First-principles data

In5ScN6 in Pmm2, orthorhombic was studied in r2SCAN, where its hole mass (harmonic mean over directions) equals 0.262 m_e. ZrSnPtSe6 in Cm, monoclinic was studied in MS1, where its hole mass (harmonic mean over directions) equals 0.514 m_e. Within r2SCAN+D3(BJ), BaGaTaO5 in C2/c, monoclinic is found to have a hole mass (harmonic mean over directions) of 2.786 m_e. BeZn2TeSe2 in Cm was studied in r2SCAN, where its hole mass (harmonic mean over directions) equals 0.330 m_e, its shear modulus (Hill average) equals 33.04 GPa, its Young's modulus (Hill average) equals 84.30 GPa, its energy of mixing from BeZn2Te3 and BeZn2Se3 in the P3m1 structure equals 20.07 meV/atom, its Poisson's ratio (Hill average) equals 0.276 and its longitudinal speed of sound in a polycrystal equals 4.537 km/s. LuOF in R-3m, rhombohedral was studied in PBEsol (remark: doubtful), where its hole mass (harmonic mean over directions) equals 1.469 m_e. Within r2SCAN, CsRbAg6TeS3 in Cm, monoclinic is found to have a hole mass (harmonic mean over directions) of 0.615 m_e, a shear modulus (Hill average) of 6.47 GPa, a Young's modulus (Hill average) of 16.64 GPa, an energy of mixing from CsRbAg6Te4 and CsRbAg6S4 in the C2/m structure of 2.030 meV/atom, a Poisson's ratio (Hill average) of 0.287 and a longitudinal speed of sound in a polycrystal of 2.145 km/s. Within vdW-DF2, MgCdZn3Te5 in R3m, rhombohedral is found to have a hole mass (harmonic mean over directions) of 0.231 m_e. Within r2SCAN+D3(BJ), ZrPt4S5Se5 in Cm is found to have a hole mass (harmonic mean over directions) of 2.964 m_e.